Ba2UCoO6 (Fm-3m), point defect W_U, 1 out of 4; HSE; net spin magnetisation per cell: 12 μ_B; largest atomic spin magnetic moment: 2.658 μ_B
TiCo2Se3 (P2_1/m), neutral point defect v_Ti, 24-site supercell; HSE; net spin magnetisation per cell: 18.02 μ_B; largest atomic spin magnetic moment: 2.426 μ_B
orthorhombic beryllium silicon nitride, point defect Cu_Si, 1 out of 8; TM; net spin magnetisation per cell: 3 μ_B; largest atomic spin magnetic moment: 0.885 μ_B
double perovskite Ca2OsInO6, neutral point defect v_O (next to 1 Os), 40-site supercell; r²SCAN (remark: not the ground state); net spin magnetisation per cell: 12 μ_B; largest atomic spin magnetic moment: 1.621 μ_B
ZrTiGe2O8 (Cm), neutral Ge vacancy (6-fold site), 36-atom cell; r²SCAN; net spin magnetisation per cell: 4.001 μ_B; largest atomic spin magnetic moment: 0.930 μ_B
TaNbO5 (Cc), neutral point defect v_O (site 5 of 5), 28-site supercell; GGA-PBEsol (remark: doubtful: two programs disagree under PBEsol); net spin magnetisation per cell: 2 μ_B
FrRb3Se2 (P-4m2), neutral point defect v_Rb (site 3 of 3), 24-site supercell; r²SCAN; net spin magnetisation per cell: 1 μ_B; largest atomic spin magnetic moment: 0.177 μ_B
monoclinic Ba2BiTaO6, point defect Ge_Ta, 1 out of 4; N12 (remark: doubtful); net spin magnetisation per cell: 0.917 μ_B
Rb2MnI6 (Fm-3m), neutral point defect I_Mn, 36-site supercell; HISS; net spin magnetisation per cell: 10 μ_B; largest atomic spin magnetic moment: 4.356 μ_B
Ac2CoSnO6 (C2/m), point defect Cu_Co, 1 out of 4; GGA-PBEsol (remark: not the ground state); net spin magnetisation per cell: 10 μ_B; largest atomic spin magnetic moment: 2.578 μ_B
ZrO2 (P42/nmc), Ir substituting for Zr, 1 in 16; GGA-PBEsol; net spin magnetisation per cell: 1 μ_B; largest atomic spin magnetic moment: 0.526 μ_B
In5GaP3As3 (Pm), Mg substituting for In (site 2 of 5), 1 in 10; BLYP (remark: doubtful); net spin magnetisation per cell: 0.300 μ_B; largest atomic spin magnetic moment: 0.031 μ_B
SrBeSbH (P3m1), point defect Sn_Sb, 1 out of 9; r²SCAN; net spin magnetisation per cell: 1 μ_B; largest atomic spin magnetic moment: 0.200 μ_B
SrBi2O6 (P-31m), Ru substituting for Bi, 25% Ru; r²SCAN; net spin magnetisation per cell: 3 μ_B; largest atomic spin magnetic moment: 1.701 μ_B
YVO3 (Pnma), Ba substituting for Y, 25% Ba; AM05+U; net spin magnetisation per cell: 7 μ_B; largest atomic spin magnetic moment: 1.866 μ_B
titanium trisulphide (P2_1/m), point defect Ge_S (site 2 of 3), 1 out of 24; r2SCAN+D3(BJ); net spin magnetisation per cell: 0.000 μ_B
lithium manganese(II) phosphate (Cmcm), neutral point defect v_P, 28-site supercell; BLYP (remark: not the ground state); net spin magnetisation per cell: 15 μ_B; largest atomic spin magnetic moment: 3.460 μ_B
Mg3Cd2Zn2O7 (Cm), neutral Zn vacancy (site 1 of 2), 42-atom cell; DFT-LDA; net spin magnetisation per cell: 1.993 μ_B; largest atomic spin magnetic moment: 0.376 μ_B
manganese fluorotitanate (Fm-3m), point defect Cl_F, 1 out of 24; GGA-PBEsol; net spin magnetisation per cell: 20 μ_B; largest atomic spin magnetic moment: 4.279 μ_B
trisodium bismuthide (P-3c1), point defect Ge_Bi, 1 out of 6; GGA-PBEsol; net spin magnetisation per cell: 0.930 μ_B
Ag6NiF8 (R-3), neutral point defect He_i, 30-site supercell; HSEsol; net spin magnetisation per cell: 4 μ_B; largest atomic spin magnetic moment: 1.770 μ_B
hexagonal GST147 (P-3m1), point defect Pd_Sb (site 2 of 2), 1 out of 16; MS-B86bl (remark: doubtful: the moment doesn't fit the electron count, so bands are partly filled on this k-mesh); net spin magnetisation per cell: 1.169 μ_B; largest atomic spin magnetic moment: 0.345 μ_B
cadmium indium oxide (I4_1/amd), point defect Cu_Cd, 1 out of 4; r²SCAN; net spin magnetisation per cell: 1 μ_B; largest atomic spin magnetic moment: 0.703 μ_B
C2A (Ima2), point defect Ge_Al (4-fold site), 1 out of 8; GGA-PBEsol; net spin magnetisation per cell: 1 μ_B; largest atomic spin magnetic moment: 0.165 μ_B